At the detailed balance with unit sticking on optB88-vdW//rev-vdW-DF2 level, SiCl3I on Si-terminated TiSi(210) (b < c < a setting) (remark: the same calculation in rev-vdW-DF2 missed its lab check on binding energies) shows a log10 of the desorption rate constant in s⁻¹ at 200 °C of 7.4, a log10 of the desorption rate constant in s⁻¹ at 300 °C of 8.9 and a log10 of the desorption rate constant in s⁻¹ at 400 °C of 9.9.